Calculated properties

* rhombohedral Rb3Sc2Cl9(01-12) (R-3c), top layer half a plane of Cl, then Rb: r²SCAN+rVV10 surface energy 0.18 J m⁻²
* BaPdIn2 (Cmcm), (001) surface, ending in In over BaPd: DFT (r2SCAN) surface energy 0.84 J m⁻²
* NdPt5 (P6/mmm), (10-11) surface, ending in half a plane of Pt over Pt and NdPt2: DFT (r2SCAN) surface energy 1.87 J m⁻²
* rhombohedral Sr3In(BO3)3(11-20) (R-3), top layer SrO, then Sr: DFT (r2SCAN) surface energy 0.98 J m⁻²
* B8 magnesium telluride(10-10), top layer Te, then 2 Mg: r²SCAN+rVV10 surface energy 0.62 J m⁻²
* hexagonal YGa2(10-11) (P6/mmm), top layer Ga, then Y: DFT (r2SCAN) surface energy 1.12 J m⁻²
* tetragonal CuBe2GaS4(1 0 1) (I-42m), top layer half a plane of Cu, then S: DFT (r2SCAN) surface energy 0.73 J m⁻²
* orthorhombic Sc5Sb4Te(0 0 1) (Immm), top layer half a plane of ScTe, then Sb: r²SCAN+rVV10 surface energy 0.91 J m⁻²
* triclinic MoSb2O6(1 0 0) (P-1), top layer Sb, then O and O: DFT (r2SCAN) surface energy 0.45 J m⁻²
* orthorhombic zinc monoarsenide (ZnAs) (Pbca), (1 0 0) face, top layer As, then Zn: DFT (r2SCAN) surface energy 0.56 J m⁻²
* 6H-zinc sulfide(21-30), top layer half a plane of ZnS, then ZnS: DFT (r2SCAN) surface energy 0.61 J m⁻²
* monoclinic strontium peroxide (SrO2) (C2/c), (1 1 1) face, top layer O, then Sr, O and O: DFT (r2SCAN) surface energy 0.65 J m⁻²
* rhombohedral InGaAsP(11-20) (R3m), top layer InGaAsP, then InGaAsP: r²SCAN+rVV10 surface energy 0.68 J m⁻²
* cubic Na14LiBa14N6(1 1 0) (Fm-3m), top layer half a plane of Na, then 2 Ba, half a plane of Na, 2 Ba, half a plane of Na and 2 N: DFT (r2SCAN) surface energy 0.26 J m⁻²
* AgZn2GaSe4 (I-42m), (001) surface, ending in half a plane of Zn over 2 Se: DFT (r2SCAN) surface energy 0.46 J m⁻²
* LaRhSn2 (Cmcm), (131) surface, ending in Rh over Sn: DFT (r2SCAN) surface energy 0.92 J m⁻²
* Heusler Ru2MnGa(1 1 0), top layer Ru2MnGa, then Ru2MnGa: DFT (r2SCAN) surface energy 2.44 J m⁻²
* monoclinic CaAlTaO5(1 1 -2) (C2/c), top layer O, then O and CaAlO: DFT (r2SCAN) surface energy 1.22 J m⁻²
* monoclinic NaH2AsO4·H2O(1 0 0) (P21/m), top layer half a plane of Na, then 2 O: r²SCAN+rVV10 surface energy 0.41 J m⁻²
* monoclinic Ag2HgSnTe2Se2(0 0 1) (C2), top layer half a plane of Hg, then Te: r²SCAN+rVV10 surface energy 0.37 J m⁻²
* orthorhombic Mg2NiO4(1 1 0) (Imma), top layer half a plane of Mg, then MgNiO4: r²SCAN+U surface energy 1.12 J m⁻²
* DyCr2Si2 (I4/mmm), (103) surface, ending in Cr over Si: DFT (r2SCAN) surface energy 1.65 J m⁻²
* 2H-molybdenum disulfide(0001) (P63/mmc), top layer S, then Mo: r²SCAN+rVV10 surface energy 0.19 J m⁻²
* baddeleyite-type niobium oxynitride(0 0 1), top layer N, then O: DFT (r2SCAN) surface energy 1.61 J m⁻²